| compound | symmetry | theory | result |
|---|---|---|---|
| Rb2Hg2PuTe4 | C2/m | r2SCAN+rVV10 | number of electrons in occupied 4p states per Rb atom 6.0; centre of gravity of the occupied Rb 4p states with respect to the Fermi energy -12.58 eV; number of electrons in occupied 5d states per Hg atom 9.9; centre of gravity of the occupied Hg 5d states with respect to the Fermi energy -7.94 eV; number of electrons in occupied 6d states per Pu atom 2.0; number of electrons in occupied 5f states per Pu atom 5.6 |
| ZnCrP2O7 | P-1 | r2SCAN+U | number of electrons in occupied 3d states per Zn atom 10; centroid of the occupied Zn 3d PDOS (E_VBM = 0) -6.59 eV; number of electrons in occupied 3d states per Cr atom 4.4; centroid of the occupied Cr 3d PDOS (E_VBM = 0) -1.36 eV; number of electrons in occupied 3p states per P atom 1.0; centroid of the occupied P 3p PDOS (E_VBM = 0) -7.56 eV |
| La2PdAl4Ge2 | I4/mmm | r2SCAN | number of electrons in occupied 3p states per Al atom 1.9; centre of gravity of the occupied Al 3p states with respect to the Fermi energy -3.91 eV; number of electrons in occupied 4s states per Ge atom 1.3; centre of gravity of the occupied Ge 4s states with respect to the Fermi energy -8.57 eV; number of electrons in occupied 4p states per Ge atom 2.8; centre of gravity of the occupied Ge 4p states with respect to the Fermi energy -2.76 eV |
| YAuOS | P2221 | r2SCAN | number of electrons in occupied 3p states per S atom 4.7; centroid of the occupied S 3p PDOS (E_VBM = 0) -2.72 eV |
| CdAlSbPo | R3m | r2SCAN+rVV10 | number of electrons in occupied 4d states per Cd atom 10; centroid of the occupied Cd 4d PDOS (E_VBM = 0) -8.69 eV; number of electrons in occupied 3p states per Al atom 1.8; number of electrons in occupied 5s states per Sb atom 1.5; centroid of the occupied Sb 5s PDOS (E_VBM = 0) -9.44 eV; number of electrons in occupied 5p states per Sb atom 3.8 |
| La2Cu2I | P-6m2 | r2SCAN+rVV10 | number of electrons in occupied 5d states per La atom 2.3; centre of gravity of the occupied La 5d states with respect to the Fermi energy -2.15 eV; number of electrons in occupied 4f states per La atom 0.2; centre of gravity of the occupied La 4f states with respect to the Fermi energy -1.91 eV; number of electrons in occupied 3d states per Cu atom 9.6; centre of gravity of the occupied Cu 3d states with respect to the Fermi energy -3.33 eV |
| KAs4O6At | P6/mmm | r2SCAN+rVV10 | number of electrons in occupied 2p states per O atom 4.8; centroid of the occupied O 2p PDOS (E_VBM = 0) -4.55 eV; number of electrons in occupied 6p states per At atom 5.4; centroid of the occupied At 6p PDOS (E_VBM = 0) -1.51 eV |
| Sr3Ru4O12 | I4/mmm | r2SCAN | number of electrons in occupied 4d states per Ru atom 5.8; centre of gravity of the occupied Ru 4d states with respect to the Fermi energy -4.27 eV; number of electrons in occupied 2p states per O atom 5.0; centre of gravity of the occupied O 2p states with respect to the Fermi energy -3.85 eV |
| BaAu2SnBi | P21/m | r2SCAN+rVV10 | number of electrons in occupied 5p states per Ba atom 6.0; centre of gravity of the occupied Ba 5p states with respect to the Fermi energy -13.77 eV; number of electrons in occupied 5d states per Au atom 9.7; centre of gravity of the occupied Au 5d states with respect to the Fermi energy -4.72 eV; number of electrons in occupied 5s states per Sn atom 1.6; centre of gravity of the occupied Sn 5s states with respect to the Fermi energy -7.47 eV |
| InGaSeS | P3m1 | r2SCAN+rVV10 | number of electrons in occupied 4p states per Se atom 4.4; centroid of the occupied Se 4p PDOS (E_VBM = 0) -2.61 eV; number of electrons in occupied 3p states per S atom 4.5; centroid of the occupied S 3p PDOS (E_VBM = 0) -3.51 eV |
| TlCdPS4 | P21/m | r2SCAN+rVV10 | number of electrons in occupied 6s states per Tl atom 1.9; centroid of the occupied Tl 6s PDOS (E_VBM = 0) -3.93 eV; number of electrons in occupied 6p states per Tl atom 0.9; number of electrons in occupied 4d states per Cd atom 10; centroid of the occupied Cd 4d PDOS (E_VBM = 0) -7.83 eV; number of electrons in occupied 3p states per P atom 2.8 |
| NaAg2TcF8 | P2/m | r2SCAN+rVV10 | number of electrons in occupied 4d states per Ag atom 9.6; centroid of the occupied Ag 4d PDOS (E_VBM = 0) -1.94 eV; number of electrons in occupied 4d states per Tc atom 4.5; centroid of the occupied Tc 4d PDOS (E_VBM = 0) -3.79 eV; number of electrons in occupied 2p states per F atom 5.6; centroid of the occupied F 2p PDOS (E_VBM = 0) -4.44 eV |
| La2Ir3AgSn4 | P-4m2 | r2SCAN | number of electrons in occupied 4d states per Ag atom 9.7; centre of gravity of the occupied Ag 4d states with respect to the Fermi energy -5.49 eV; number of electrons in occupied 5s states per Sn atom 1.4; centre of gravity of the occupied Sn 5s states with respect to the Fermi energy -7.93 eV; number of electrons in occupied 5p states per Sn atom 2.7; centre of gravity of the occupied Sn 5p states with respect to the Fermi energy -3.23 eV |
| LiMgIrO4 | Imma | r2SCAN | number of electrons in occupied 5d states per Ir atom 6.4; centroid of the occupied Ir 5d PDOS (E_VBM = 0) -4.07 eV; number of electrons in occupied 2p states per O atom 5.1; centroid of the occupied O 2p PDOS (E_VBM = 0) -3.53 eV |
| Na3POSe3 | Cmc21 | r2SCAN | number of electrons in occupied 3p states per P atom 1.7; centroid of the occupied P 3p PDOS (E_VBM = 0) -4.90 eV; number of electrons in occupied 2p states per O atom 5.0; centroid of the occupied O 2p PDOS (E_VBM = 0) -3.97 eV; number of electrons in occupied 4p states per Se atom 4.8; centroid of the occupied Se 4p PDOS (E_VBM = 0) -1.42 eV |
| Cd2BeBr6 | C2/c | r2SCAN+rVV10 | number of electrons in occupied 4d states per Cd atom 10; centroid of the occupied Cd 4d PDOS (E_VBM = 0) -7.17 eV; number of electrons in occupied 4p states per Br atom 5.5; centroid of the occupied Br 4p PDOS (E_VBM = 0) -1.50 eV |
| Ca11GaP9 | Iba2 | r2SCAN | number of electrons in occupied 4s states per Ga atom 1.1; centroid of the occupied Ga 4s PDOS (E_VBM = 0) -7.27 eV; number of electrons in occupied 4p states per Ga atom 2.1; number of electrons in occupied 3p states per P atom 4.7; centroid of the occupied P 3p PDOS (E_VBM = 0) -1.70 eV |
| KBiHgF6 | P-31c | r2SCAN | number of electrons in occupied 3p states per K atom 6.0; centroid of the occupied K 3p PDOS (E_VBM = 0) -10.38 eV; number of electrons in occupied 6s states per Bi atom 1.9; centroid of the occupied Bi 6s PDOS (E_VBM = 0) -7.06 eV; number of electrons in occupied 6p states per Bi atom 0.9; centroid of the occupied Bi 6p PDOS (E_VBM = 0) -3.72 eV |
| C17H17ClN2O | P-1 | r2SCAN+rVV10 | number of electrons in occupied 2p states per N atom 3.6; centroid of the occupied N 2p PDOS (E_VBM = 0) -5.48 eV; number of electrons in occupied 3p states per Cl atom 5.1; centroid of the occupied Cl 3p PDOS (E_VBM = 0) -3.77 eV |
| TbPdTl | P-62m | r2SCAN | number of electrons in occupied 6p states per Tl atom 2.2; centre of gravity of the occupied Tl 6p states with respect to the Fermi energy -2.26 eV |
| Cs3SrAs2O6 | P-3m1 | r2SCAN | number of electrons in occupied 5p states per Cs atom 5.9; centre of gravity of the occupied Cs 5p states with respect to the Fermi energy -7.80 eV; number of electrons in occupied 4s states per As atom 1.0; centre of gravity of the occupied As 4s states with respect to the Fermi energy -7.70 eV; number of electrons in occupied 4p states per As atom 1.8; centre of gravity of the occupied As 4p states with respect to the Fermi energy -4.05 eV |
| C10H10ClNO3 | P21 | r2SCAN+rVV10 | number of electrons in occupied 2p states per C atom 2.6; centroid of the occupied C 2p PDOS (E_VBM = 0) -5.37 eV; number of electrons in occupied 1s states per H atom 0.7; centroid of the occupied H 1s PDOS (E_VBM = 0) -5.79 eV; number of electrons in occupied 2p states per O atom 4.5; centroid of the occupied O 2p PDOS (E_VBM = 0) -4.02 eV |
| double perovskite NaLa2OsO6 | - | r2SCAN | number of electrons in occupied 2p states per O atom 4.9; centroid of the occupied O 2p PDOS (E_VBM = 0) -3.37 eV |
| C2H9AsN4O4S | P-1 | r2SCAN+rVV10 | number of electrons in occupied 3p states per S atom 4.4; centroid of the occupied S 3p PDOS (E_VBM = 0) -1.12 eV |